Simulation summary

DFT (r2SCAN) gives a neutral P vacancy (site 1 of 4) in Ga3Al3P4As2 in P3m1 (48-atom cell) a mean outward shift of the defect site's first shell of neighbours of -0.109 Å and a largest shift of a host atom of 0.353 Å.
DFT (r2SCAN) predicts that neutral Ru on the Cu site in RuNi₂Cu in #187 (supercell size: 36 atoms) has a mean outward shift of the defect site's first shell of neighbours of 0.012 Å and a largest shift of a host atom of 0.032 Å.
DFT (r2SCAN) predicts that a neutral Al vacancy defect in Sc₂IrAl in #123 (supercell size: 32 atoms) has a mean outward shift of the defect site's first shell of neighbours of -0.035 Å and a largest shift of a host atom of 0.099 Å.
DFT (r2SCAN) predicts that a neutral As vacancy defect (site 7 of 8) in InGa₃Al₄As₈ in #6 (supercell size: 64 atoms) has a mean outward shift of the defect site's first shell of neighbours of -0.232 Å and a largest shift of a host atom of 0.972 Å.
DFT (r2SCAN) gives a neutral Hg vacancy defect in KNaHg₂Br₆ in #148 (supercell size: 40 atoms) a mean outward shift of the defect site's first shell of neighbours of 0.184 Å and a largest shift of a host atom of 0.528 Å.
DFT (r2SCAN) predicts that a neutral Nb vacancy defect in NbW₇ in #166 (supercell size: 32 atoms) has a mean outward shift of the defect site's first shell of neighbours of -0.042 Å and a largest shift of a host atom of 0.088 Å.
DFT (r2SCAN) predicts that a neutral Ir vacancy defect in IrInO₄ in #13 (supercell size: 24 atoms) has a mean outward shift of the defect site's first shell of neighbours of 0.208 Å and a largest shift of a host atom of 0.319 Å.
DFT (r2SCAN) gives a neutral vanadium vacancy defect (site 3 of 3) in TiV₃C₂Ge₂ in #156 (supercell size: 32 atoms) a mean outward shift of the defect site's first shell of neighbours of 0.064 Å and a largest shift of a host atom of 0.102 Å.
DFT (r2SCAN) gives neutral Rh on the Ga site in Sc₂Rh₄ZnGa in #123 (supercell size: 32 atoms) a mean outward shift of the defect site's first shell of neighbours of 0.025 Å and a largest shift of a host atom of 0.027 Å.
hybrid DFT (HSE06) predicts that a neutral F vacancy (site 1 of 3) in KFeAgF6 in C2 (27-atom cell) (remark: doubtful: the result may have an error that comes from the set-up or the analysis) has a mean outward shift of the defect site's first shell of neighbours of 0.295 Å.
DFT (r2SCAN) gives a neutral Ca vacancy defect in Sr₂CaGa₂Ge₂ in #71 (supercell size: 35 atoms) a mean outward shift of the defect site's first shell of neighbours of 0.034 Å and a largest shift of a host atom of 0.114 Å.
DFT (r2SCAN) gives a neutral Mg vacancy defect (site 1 of 2) in Mg₂HfTiN₄ in #10 (supercell size: 32 atoms) a mean outward shift of the defect site's first shell of neighbours of 0.098 Å and a largest shift of a host atom of 0.099 Å.